First-principles data

We ran r²SCAN+rVV10 on WF$_{6}$ adsorbed on α-cristobalite SiO$_{2}$(101) with 4.9 Si-CH$_{3}$ per nm² (molecularly adsorbed at 0.61 per nm²) (remark: at best metastable, as a reacted form is lower in r2SCAN+rVV10) and found that its shortest nonbonded distance from adsorbate W to surface H is 3.48 Å and its largest change in W-F bond length on adsorption is -0.003 Å.
We ran r²SCAN+rVV10 on WF6 adsorbed on Ge(100)-(2×1), with one H on each dimer atom (coverage 0.78 per nm², intact) (remark: the gap nearly closes, so it's sensitive to the cell and method) and found that its shortest nonbonded distance from adsorbate W to surface H is 3.51 Å and its largest change in W-F bond length on adsorption is 0.016 Å.
We ran r²SCAN+rVV10 on W(NtBu)2(NMe2)2 adsorbed on β-Si3N4(0001) with 6.0 NH2 and 6.0 NH per nm² (molecularly adsorbed at 0.67 per nm²) and found that its shortest nonbonded distance from adsorbate W to surface H is 3.46 Å.